DFT results

r2SCAN+U predicts that Tl2CoMnO6 (R3) has a density-of-states mass of the electrons of 0.24 mₑ, a density-of-states mass of the holes of 2.69 mₑ, an electrons' least distance to the next band, among the states near their edge of 1.47 eV, an electron mass in the lightest direction of 0.32 mₑ, an electron mass in the heaviest direction of 0.38 mₑ and a distance from the electrons' edge to the other spin's of 0.04 eV.